Simulation summary

Within r²SCAN, the Zr3O(10-10) surface in R-3c is found to have a surface energy γ of 1.94 J/m^2.
Within r²SCAN, the Zn2SrSb2(0001) surface in P-3m1 is found to have a surface energy γ of 0.32 J/m^2.
The (11-1) surface of Ge2AsTe6 in C2/c was studied in r2SCAN+rVV10, where its surface energy γ equals 0.32 J/m^2.
the orthopyroxene MgGeO3(021) surface was studied in r²SCAN, where its surface energy γ equals 1.00 J/m^2.